Computed values

Crystal	Case	Method	Remark	net Pt GPC at 100 °C [atoms/nm²]	net Si GPC at 100 °C [atoms/nm²]	net Pt GPC at 200 °C [atoms/nm²]	net Si GPC at 200 °C [atoms/nm²]
thermal atomic layer deposition of PtSi from sequential Pt(CH3)2(CO)2 and SiH3N(CH3)2 pulses on the silicon-terminated PtSi(011) surface (lattice parameters b < a < c)	doses: 10 Pa for 2 s then 100 Pa for 10 s, with 5 s purges	a mean-field microkinetic model on r²SCAN+rVV10//rev-vdW-DF2 (worse than guessing on published processes)	this model missed its lab check; growth from the precursor alone may be false; the model has no sink for the precursor's carbon, so any that stays limits growth; saturation is unsure, as dense layers rebuild the surface; no growth of PtSi, with solid SiC favoured; that may be false, as this functional puts deposition too far uphill	0.00	0.00	0.00	0.00